First-principles data

Task: estimate the rev-vdW-DF2 result for the dissociation of Al(N(CH3)2)2Cl* into Al(N(CH3)2)Cl* and N(CH3)2* on Al-terminated γ-TiAl(110).
Answer: Al-N distance in the transition state (breaking bond) 2.96 Å, magnitude of the transition state's imaginary frequency (rigid slab) 114 cm-1, net Bader charge on the adsorbate in the transition state -1.43 e and zero-point correction to the forward barrier -0.05 eV